Calculated properties

Q: What does HSE06 give for the (10-10) surface plane of GaAl2As3 (gallium aluminum arsenide) (P63mc, no. 186) (10.4 Å thick)?
A: The calculated band gap is 1.90 eV.

Task: estimate the PBEsol result for the (010) surface of SrLaO4 (Cm) (8.1 Å film).
Answer: density of states within about 0.2 eV of the Fermi level 1.065 states/eV per atom

Q: What does HSE06 give for a neutral palladium vacancy defect (12-fold site) in Pd5SnGe (palladium tin germanide) (P4/mmm, no. 123) (calculated in a cell of 28 atoms)?
A: The density of states within about 0.4 eV of the Fermi level is 0.205 states/eV per atom.

Task: estimate the WC result for VO2 (vanadium dioxide) (Pbca, no. 61) (remark: doubtful: it includes the strain energy of another functional's geometry).
Answer: energy of formation -2.51 eV per atom
In the lab, VO2 (P21/c) shows a formation enthalpy of -172 kcal/mol (298 K).

Task: estimate the r2SCAN result for the (100) surface plane of PbTe3 (lead telluride) (P4/nmm, no. 129) (6.7 Å thick) (remark: doubtful).
Answer: density of states within about 0.2 eV of the Fermi level 0.307 states/eV per atom

Q: What does r2SCAN give for Y2FeCo3Si4 (yttrium iron cobalt silicide) (P-4m2, no. 115)?
A: The lattice constant a is 3.881 Å and the lattice constant c is 9.631 Å.

Task: estimate the r2SCAN result for the (100) surface plane of MgBeZn2O4 (magnesium beryllium zinc oxide) (I-42m, no. 121) (4.4 Å thick).
Answer: electron affinity 4.96 eV

Task: estimate the r2SCAN result for Y3Mn3S8 (yttrium manganese sulfide) (R-3m, no. 166) (remark: not the ground state).
Answer: density of states within about 0.4 eV of the Fermi level 0.163 states/eV per atom, spin polarisation near the Fermi level 99.99 % and largest spin moment on one atom 4.317 μB

Q: What does PBEsol give for the (10-10) surface plane of CsVMo2O8 (cesium vanadium molybdenum oxide) (P-3m1, no. 164) (9.8 Å thick)?
A: The electron affinity is 4.09 eV.

Q: What does PET-OMat-S (machine-learned potential) give for Ba2VSe3S (P21)?
A: The bulk modulus is 26 GPa.

Q: What does r2SCAN give for a 2D sheet of ordered Hf0.4Zr0.6S1.4Se0.6?
A: The calculated widest gap near the Fermi level is 1.180 eV and the calculated gap between filled and empty levels is 1.180 eV.

Q: What does MS1 give for a neutral nitrogen interstitial defect in intermetallic PdIn2 (I4/mcm, no. 140) (24-atom host supercell, In-rich regime) (remark: doubtful: it includes the strain energy of another functional's geometry)?
A: The defect formation energy is 1.66 eV.